{"compound": "NbRh4Pt4", "space_group": "#139", "method": "r2SCAN", "Vzz at the Pt nucleus [×10²¹ V/m²]": -1.94, "quadrupole asymmetry parameter for platinum": 0.33}
{"compound": "MnRhAu2", "space_group": "#123", "method": "r2SCAN", "Vzz at the Au nucleus [×10²¹ V/m²]": 11.9, "quadrupole asymmetry parameter for gold": 0.16, "modulus of the gold nuclear quadrupole coupling e²Qq/h [MHz]": 157, "highest Au NQR frequency [MHz]": 79.0}
{"compound": "Cr4Rh7Pt", "space_group": "#2", "method": "r2SCAN", "Vzz at the Pt nucleus [×10²¹ V/m²]": 4.19, "quadrupole asymmetry parameter for platinum": 0.69}
{"compound": "CaAgHgBr5", "space_group": "#15", "method": "r²SCAN+rVV10", "Vzz at the Hg nucleus [×10²¹ V/m²]": -30.4, "quadrupole asymmetry parameter for mercury": 0.31, "modulus of the mercury nuclear quadrupole coupling e²Qq/h [MHz]": 284, "highest Hg NQR frequency [MHz]": 144}
{"compound": "Ag3IrBr8", "space_group": "#166", "method": "r²SCAN+rVV10", "Vzz at the Ir nucleus [×10²¹ V/m²]": 2.14, "quadrupole asymmetry parameter for iridium": 0.00, "modulus of the iridium nuclear quadrupole coupling e²Qq/h [MHz]": 42.3, "highest Ir NQR frequency [MHz]": 21.1}
{"compound": "V2Ni6Ir", "space_group": "#12", "method": "r2SCAN", "Vzz at the Ir nucleus [×10²¹ V/m²]": -21.3, "quadrupole asymmetry parameter for iridium": 0.22}
{"compound": "Au2RuF8", "space_group": "#2", "method": "r²SCAN+rVV10", "Vzz at the Au nucleus [×10²¹ V/m²]": -10.4, "quadrupole asymmetry parameter for gold": 0.54, "modulus of the gold nuclear quadrupole coupling e²Qq/h [MHz]": 137, "highest Au NQR frequency [MHz]": 72.0}
{"compound": "ZrMnPt2", "space_group": "#139", "method": "r2SCAN", "Vzz at the Pt nucleus [×10²¹ V/m²]": -10.7, "quadrupole asymmetry parameter for platinum": 0.00}
{"compound": "La6CuAu", "space_group": "#139", "method": "r2SCAN", "Vzz at the Cu nucleus [×10²¹ V/m²]": -1.92, "modulus of the copper nuclear quadrupole coupling e²Qq/h [MHz]": 10.2, "highest Cu NQR frequency [MHz]": 5.11, "Vzz at the Au nucleus [×10²¹ V/m²]": -5.82, "quadrupole asymmetry parameter for gold": 0.00}
{"compound": "Sr2Ca6IrPd", "space_group": "#225", "method": "r2SCAN", "Vzz at the Pd nucleus [×10²¹ V/m²]": 0.00}
{"compound": "Cs4Au6S5", "space_group": "P31m", "method": "r²SCAN+rVV10", "Vzz at the Au nucleus [×10²¹ V/m²]": -54.0, "quadrupole asymmetry parameter for gold": 0.08, "modulus of the gold nuclear quadrupole coupling e²Qq/h [MHz]": 714, "highest Au NQR frequency [MHz]": 357}
{"compound": "Mg2Ir2Zn3", "space_group": "#12", "method": "r2SCAN", "Vzz at the Ir nucleus [×10²¹ V/m²]": -4.66, "quadrupole asymmetry parameter for iridium": 0.88}
{"compound": "cadmium hexacyanoosmate(II)", "space_group": "#162", "method": "r2SCAN", "Vzz at the C nucleus [×10²¹ V/m²]": -6.91, "quadrupole asymmetry parameter for carbon": 0.18}
{"compound": "Hf2RhPt", "space_group": "#63", "method": "r2SCAN", "Vzz at the Pt nucleus [×10²¹ V/m²]": 17.5, "quadrupole asymmetry parameter for platinum": 0.28}
{"compound": "Sc2Au2Zn", "space_group": "P4/mbm", "method": "r2SCAN", "Vzz at the Au nucleus [×10²¹ V/m²]": 20.1, "quadrupole asymmetry parameter for gold": 0.50}
{"compound": "HgAuUTe3", "space_group": "#63", "method": "r²SCAN+rVV10", "Vzz at the Hg nucleus [×10²¹ V/m²]": 4.80, "quadrupole asymmetry parameter for mercury": 0.82, "modulus of the mercury nuclear quadrupole coupling e²Qq/h [MHz]": 44.9, "highest Hg NQR frequency [MHz]": 24.8, "Vzz at the Au nucleus [×10²¹ V/m²]": -13.9, "quadrupole asymmetry parameter for gold": 0.69}
{"compound": "(O2)RhF6", "space_group": "#2", "method": "r²SCAN+rVV10", "Vzz at the Rh nucleus [×10²¹ V/m²]": 6.30, "quadrupole asymmetry parameter for rhodium": 0.20, "Vzz at the O nucleus [×10²¹ V/m²]": 10.3, "quadrupole asymmetry parameter for oxygen": 0.88, "modulus of the oxygen nuclear quadrupole coupling e²Qq/h [MHz]": 6.38, "highest O NQR frequency [MHz]": 1.72}
{"compound": "Sc3PN", "space_group": "Cmcm", "method": "r2SCAN", "Vzz at the P nucleus [×10²¹ V/m²]": -2.88, "quadrupole asymmetry parameter for phosphorus": 0.07, "Vzz at the N nucleus [×10²¹ V/m²]": -1.28, "quadrupole asymmetry parameter for nitrogen": 0.67, "modulus of the nitrogen nuclear quadrupole coupling e²Qq/h [MHz]": 0.633, "highest N NQR frequency [MHz]": 0.582}
{"compound": "ZrNiAuAl", "space_group": "#187", "method": "r2SCAN", "Vzz at the Au nucleus [×10²¹ V/m²]": -0.02}
{"compound": "Sr3Ir4Sn4", "space_group": "#217", "method": "r2SCAN", "Vzz at the Ir nucleus [×10²¹ V/m²]": -4.49, "quadrupole asymmetry parameter for iridium": 0.00}
{"compound": "Y2Ir2In", "space_group": "#15", "method": "r2SCAN", "Vzz at the Ir nucleus [×10²¹ V/m²]": -18.2, "quadrupole asymmetry parameter for iridium": 0.75, "modulus of the iridium nuclear quadrupole coupling e²Qq/h [MHz]": 358, "highest Ir NQR frequency [MHz]": 195}
{"compound": "Ba4HfIr3O12", "space_group": "#166", "method": "r2SCAN", "Vzz at the Hf nucleus [×10²¹ V/m²]": 4.41, "modulus of the hafnium nuclear quadrupole coupling e²Qq/h [MHz]": 359, "highest Hf NQR frequency [MHz]": 77.0}
{"compound": "Y3RhAu2In3", "space_group": "#189", "method": "r2SCAN", "Vzz at the Au nucleus [×10²¹ V/m²]": 27.4, "quadrupole asymmetry parameter for gold": 0.00}
{"compound": "NbIr2Te6", "space_group": "#12", "method": "r²SCAN+rVV10", "Vzz at the Ir nucleus [×10²¹ V/m²]": 9.07, "quadrupole asymmetry parameter for iridium": 0.50, "modulus of the iridium nuclear quadrupole coupling e²Qq/h [MHz]": 179, "highest Ir NQR frequency [MHz]": 93.1}
{"compound": "GdOsB2", "space_group": "Pnma", "method": "r2SCAN", "Vzz at the Os nucleus [×10²¹ V/m²]": 19.0, "quadrupole asymmetry parameter for osmium": 0.66}
{"compound": "Sc4Pd3Au2", "space_group": "C2/m", "method": "r2SCAN", "Vzz at the Au nucleus [×10²¹ V/m²]": -9.40, "quadrupole asymmetry parameter for gold": 0.15, "modulus of the gold nuclear quadrupole coupling e²Qq/h [MHz]": 124, "highest Au NQR frequency [MHz]": 62.4}
{"compound": "MnIrO4", "space_group": "Cmmm", "method": "r²SCAN+U", "Vzz at the Mn nucleus [×10²¹ V/m²]": 2.40, "quadrupole asymmetry parameter for manganese": 0.93, "modulus of the manganese nuclear quadrupole coupling e²Qq/h [MHz]": 19.1, "highest Mn NQR frequency [MHz]": 5.11, "Vzz at the Ir nucleus [×10²¹ V/m²]": 20.2, "quadrupole asymmetry parameter for iridium": 0.58}
{"compound": "Sc3Pt2Ga9", "space_group": "Immm", "method": "r2SCAN", "Vzz at the Pt nucleus [×10²¹ V/m²]": -4.36, "quadrupole asymmetry parameter for platinum": 0.19}
{"compound": "Ba8In", "space_group": "#139", "method": "r2SCAN", "Vzz at the In nucleus [×10²¹ V/m²]": 4.42, "modulus of the indium nuclear quadrupole coupling e²Qq/h [MHz]": 82.5, "highest In NQR frequency [MHz]": 13.8}
{"compound": "rubidium tetrachloroaurate(III)", "space_group": "#15", "method": "r²SCAN+rVV10", "Vzz at the Au nucleus [×10²¹ V/m²]": 3.53, "quadrupole asymmetry parameter for gold": 0.57}
{"compound": "Fr2Au2P2Se6", "space_group": "#12", "method": "r²SCAN+rVV10", "Vzz at the Au nucleus [×10²¹ V/m²]": -49.1, "quadrupole asymmetry parameter for gold": 0.11, "modulus of the gold nuclear quadrupole coupling e²Qq/h [MHz]": 650, "highest Au NQR frequency [MHz]": 326}
{"compound": "Er3Os4Ge13", "space_group": "#223", "method": "r2SCAN", "Vzz at the Os nucleus [×10²¹ V/m²]": 2.83, "quadrupole asymmetry parameter for osmium": 0.00, "modulus of the osmium nuclear quadrupole coupling e²Qq/h [MHz]": 58.9, "highest Os NQR frequency [MHz]": 29.5}